Calculated properties

Formula; Space group; System; Theory; Remark; Mean electron mass [m_e]
tetragonal BiCdBaF; P4/nmm; -; GAM; -; 0.19
rhombohedral Sc2Se3; R-3c; -; r2SCAN; -; 1.08
monoclinic Zn2CaRb2S4; C2/m; -; HSE06; -; 0.29
cubic TlHgKTe; F-43m; -; TASK; -; 0.38
Cs2LiAgBr2Cl2; Pmm2; -; r²SCAN+D3(BJ); -; 0.39
ZnIn2Se4; P3m1; -; r²SCAN+rVV10; -; 0.08
monoclinic BiScCa2O6; P2_1/c; -; PBEsol; -; 0.73
orthorhombic AgHS; Aem2; -; rev-vdW-DF2; -; 0.52
monoclinic Ga2TeS; P2/m; -; r²SCAN+D3(BJ); -; 0.23
Sr4SnO6; R-3c; -; MS2; -; 0.35
demicheleite-(Cl) (BiSCl); Pnma; -; r²SCAN+D4; -; 0.64
orthorhombic Zn2Cd3Se2Te3; Imm2; -; PBEsol; -; 0.06
trigonal Ac2S2Te; P-3m1; -; HISS; -; 0.54
orthorhombic HgBe3Te2S2; Cmm2; -; r²SCAN+rVV10; -; 0.18
BeZnS2; Pmn21; -; GLLB-SC; -; 0.42
Na3LuCl6; R-3; -; r2SCAN; -; 0.43
Al2Si2TeSe; P2/m; -; mTASK; doubtful; 0.54
Ba2Mg4SbAsBi2; Cm; -; r2SCAN; doubtful; 0.35
rhombohedral MgI2; R-3m; 2D sheet, number of layers: 1; r²SCAN+D3(BJ); -; 0.39
monoclinic Cd2Si2As3P; C2; -; r2SCAN; -; 0.12
orthorhombic HgNO3I; Pnma; -; r2SCAN; -; 0.63
rhombohedral VCu3SSe3; R3m; -; LDA; -; 1.50
monoclinic ScBr2I; C2/m; -; r²SCAN+D3(BJ)-ATM+SOC; doubtful; 1.49
triclinic SnZrGeSiO8; P1; -; PBEsol; -; 0.89